First-principles data

Within MACE-MPA-0 (machine-learned potential), Mn4HgGaC2 (P-6m2) is found to have a lowest zone-centre optic mode frequency (negative when imaginary) of 45.55 cm^-1.